DFT results

Compound	Symmetry	System	Theory	Result
PdCrO2	C2/m	biaxially strained by -1.5% in the (001) plane	PBE	mean atomic volume 11 Å^3/atom
Al2Se2ClBr	Pmm2	biaxially strained by +2.4% in the (001) plane	PET-MAD-S 1.6+D3(BJ) (machine-learned potential)	energy relative to the unstrained structure 10.83 meV per atom; average in-plane normal stress (+ tensile, − compressive) 3.121 GPa